Crystal; Space group; Case; Method; Remark; Result
Ca2Pt2Ge; Fdd2; neutral Ge-on-Pt antisite, 30-atom cell; r2SCAN-L; -; DOS within ~0.4 eV of EF 0.381 states/eV per atom
(010) Sn2ZnSr surface; #11; 11.3-Å-thick slab; r2SCAN+SOC; -; DOS within ~0.2 eV of EF 0.391 states/eV per atom
Rh2Ga2Ge; P-3m1; (10-10) surface, 3.6 Å film; r2SCAN+D3(BJ)-ATM; doubtful; workfunction 4.54 eV
NiSbO2; C2221; (001) surface, 9.8 Å film; HSE06; doubtful; electron affinity χ 4.89 eV
(101) Al3PtRu2 surface; #123; 11.4-Å-thick slab; PET-OMat-S (machine-learned potential); -; surface energy σ 2.28 J/m2
PdFeLa2O6; #148; neutral La vacancy, 30-atom supercell; GGA-PBEsol; not the ground state; "DOS within ~0.4 eV of EF 0.325 states/eV per atom; spin polarisation of the electronic states near the Fermi level -29.75 %; total magnetic moment per cell 11.16 Bohr magnetons; maximum local spin moment 3.157 Bohr magnetons"
FeCo3Ni3; P63/m; -; MACE-MPA-0 (machine-learned potential); -; ΔEf -0.02 eV per atom
Ta2MoCo9; P-3m1; (0001) surface, 6.2 Å film; PBEsol+SOC; -; "DOS within ~0.2 eV of EF 1.249 states/eV per atom; maximum local spin moment 0.881 Bohr magnetons; largest single-atom μ_orb (magnitude) 0.040 Bohr magnetons"
MgBaO2; #129; -; r²SCAN; -; volume 15.1 Å³ per atom
Cs2ZnPo2; C2/c; -; GGA-PBEsol; -; "unit-cell edge length a 10.73 Å; lattice constant b 15.37 Å; c-axis length 7.296 Å"
SrGe2I6; -; neutral antisite Ge on the I sublattice (next to 1 Ge and 2 Sr) in a sheet, 27-atom supercell; HSE12s; doubtful; computed max. energy gap near EF 1.357 eV
(001) Ni2CoMo surface; #63; 8.3-Å-thick slab; MACE-MPA-0 (machine-learned potential); -; surface energy σ 2.39 J/m2
CrTa2B6; #191; -; HSE06; -; "DOS within ~0.4 eV of EF 0.178 states/eV per atom; spin polarisation of the electronic states near the Fermi level -2.10 %; maximum local spin moment 2.823 Bohr magnetons"
BiAuPtBaSb; #11; -; r²SCAN; -; ΔEf -0.76 eV per atom
InGa2AlP2N2; P2; -; WC; doubtful: it includes the strain energy of another functional's geometry; ΔEf -0.29 eV per atom
(110) SnPdRhHf surface; #216; 6.9-Å-thick slab; GGA-PBEsol; -; computed Eg 0.00 eV
Sc5AsTe5; #12; -; GGA-PBEsol; -; ΔEf -1.28 eV per atom
CsHg2GaSe4; -; (001) film, about 9 Å thick (on the ordered crystal's own axes), with Cu for the outermost Hg; r²SCAN; -; electron affinity χ 5.48 eV
RhCa2; #225; -; r²SCAN; -; "unit-cell edge length a 6.879 Å; density 3.735 g/cm^3; mean nearest-neighbour distance 2.979 Å; closest atom–atom distance 2.979 Å"
Zr2WCr2Mo; C2/m; -; LDA; -; DOS within ~0.4 eV of EF 0.742 states/eV per atom
Ba2IrPtGe; P4/nmm; -; r2SCAN+SOC; doubtful: it includes the strain energy of another functional's geometry; ΔEf -0.69 eV per atom
Co3Sc2Si; #194; -; PBEsol+SOC; -; DOS within ~0.4 eV of EF 0.944 states/eV per atom
Li5GaS4; P21/m; I substituting for S (site 1 of 3), 1 in 16; vdW-DF; -; "total magnetic moment per cell 1 Bohr magnetons; maximum local spin moment 0.308 Bohr magnetons"
GaMg2PN4; #31; -; r²SCAN; -; bulk modulus B 171 GPa
Mg4Zr2AgAu3Ga4; Pm; -; vdW-DF3-opt2; -; DOS within ~0.4 eV of EF 0.439 states/eV per atom
Cu3Pd5AgY9; #8; far configuration; GGA-PBEsol; -; DOS within ~0.4 eV of EF 0.698 states/eV per atom
AgY4La; #123; -; HISS+SOC; -; DOS within ~0.2 eV of EF 1.197 states/eV per atom
(11-20) CdTlSbCl6 surface; #149; 6.8-Å-thick slab; SCAN; doubtful: it includes the strain energy of another functional's geometry; surface energy σ 0.11 J/m2
tetragonal lead titanium oxide; -; vanadium-on-Ti substitution, dopant: V, 25%; GW (G0W0 from r2SCAN); -; "computed max. energy gap near EF 2.071 eV; computed HOMO-LUMO energy gap ΔEHL 2.071 eV"
(010) AlInTe3 surface; #9; 12.9-Å-thick slab; N12-SX; doubtful: it includes the strain energy of another functional's geometry; surface energy σ 0.30 J/m2
SnAg2Te3; #36; -; r²SCAN; -; volume 33.7 Å³ per atom
(10-10) Ga3RhIr2Zr3 surface; #189; 18.6-Å-thick slab; HISS; -; computed Eg 0.00 eV